[PBEsol+D3(BJ)+SOC] C3H12TlN (R3m), at 3 GPa (remark: doubtful): hole effective mass (harmonic mean over directions) = 1.078 m0
[MS2] BaRh2B2 (I4/mmm): DOS near EF (about ±0.2 eV) = 0.237 states/eV per atom
[r²SCAN] hexagonal Co2Ge (P6_3/mmc): volume = 11.2 Å3/atom
[rVV10] C20H8S2 (P2_1/c), at p = 6 GPa: hole effective mass (harmonic mean over directions) = 8.982 m0
[r²SCAN] In3BP2Sb2 (Pm): calculated band-gap energy = 0.00 eV
[OFR2] CoNiAs (F-43m): volume = 12.8 Å3/atom
[DD-RSH-CAM] Mg6Te5Se (C2/m): calculated band-gap energy = 1.17 eV
[TASK] C9H11NO3 (P1) (remark: doubtful): hole effective mass (harmonic mean over directions) = 6.653 m0
[r²SCAN] Ba7Sc3N2 (I4/mmm): volume = 40.6 Å3/atom
[MACE-MPA-0 (machine-learned potential)] Co4PdPt (Cm): volume = 12.8 Å3/atom
[r2SCAN+D4] Li6UO6 (R-3m), +1% isotropic strain within the (0001) plane: static k value = 6.7
[r²SCAN] ZnLuAlSe4 (I-4) (remark: doubtful): electron effective mass = 0.63 m0
[r²SCAN] Ba3NiRu2Ir3As6 (F222): volume = 21.3 Å3/atom
[PBEsol] Li4HfS4 (I-42m): frequency of the lowest Γ-point optical mode (negative values denote imaginary frequencies) = 112.6 cm^-1, mean clamped-ion dielectric constant = 3.980, static refractive index n(0) averaged over directions = 1.995, birefringence (ne − no) = -0.005
[HSE06+BSE] NaBaLaBr6 (P3), -1% isotropic strain within the (0001) plane (remark: doubtful): binding energy E_bind of the lowest momentum-direct exciton = 0.959 eV, EX (lowest bright state) = 4.432 eV, BSE refractive index at 589 nm = 2.052
[PET-OMat-S (machine-learned potential)] Li2LuMnSe4 (P2/m): volume = 20.7 Å3/atom
[LDA] InSbSeTe2 (R3m), at 8 GPa: volume = 24.8 Å3/atom
[rVV10] Sn2Te (Cmcm): DOS near EF (about ±0.2 eV) = 0.176 states/eV per atom
[SevenNet-l3i5+D3(BJ) (machine-learned potential)] C6H9BF3NO (P2_1/c): G_VRH = 6.65 GPa, Young's modulus (Voigt–Reuss–Hill average) = 16.89 GPa, Poisson's ratio νH in the Hill approximation = 0.271
[PBEsol+DMFT] Ti5ZnSn2 (I4/mmm): calculated band-gap energy = 0.00 eV
[r²SCAN] Ru3CoNiAl5 (P4mm), at p = 8 GPa: volume = 12.2 Å3/atom
[r²SCAN] Ba5Ga5Sn (P-6m2): DOS near EF (about ±0.4 eV) = 0.361 states/eV per atom
[r²SCAN] Au7Zn2 (P-31m): calculated density = 16.45 g/cm³, average distance from each atom to its closest neighbor = 2.721 angstrom, lattice parameter along the a axis = 5.149 angstrom, c-axis length = 6.637 angstrom, average distance from the Zn site to its 12 nearest neighbors = 2.843 angstrom
[PET-OMat-S (machine-learned potential)] Ba3Mg4La (P4/mmm): enthalpy of formation = -0.05 eV/atom
[PBEsol] Fe2PdPt6 (C2/m): volume = 14.3 Å3/atom
[r²SCAN] BaSrCaFeO6 (P4_2/mmc): calculated density = 5.139 g/cm³, average distance from each atom to its closest neighbor = 2.081 angstrom, lattice parameter along the a axis = 5.754 angstrom, c-axis length = 8.137 angstrom
[RPA@r2SCAN] Ni2CuGa (P4/mmm): enthalpy of formation = -0.27 eV/atom
[SevenNet-l3i5 (machine-learned potential)] LiAgHgSiS4 (Pc): volume = 22.3 Å3/atom
[WC] C15 TiCr2, at p = 4 GPa: DOS near EF (about ±0.2 eV) = 0.539 states/eV per atom
[LDA] VBiO3 (Pm-3m), lattice fixed to that of AlBiO3: magnetic moment = 0.00 μ_B/atom
[PET-OMat-S (machine-learned potential)] Mg4Pt2PdIn (R-3m), lattice fixed to that of Mg4Pt2PdAg: G_VRH = 31.83 GPa, Young's modulus (Voigt–Reuss–Hill average) = 87.09 GPa, C11 = 179.5 GPa, C12 = 88.15 GPa, C13 = 63.23 GPa, C33 = 201.9 GPa
[PBEsol] CsKZn2Sb2 (P-3m1) (remark: without LO-TO splitting): highest phonon wavenumber at q = 0 (without LO–TO splitting) = 204 cm^-1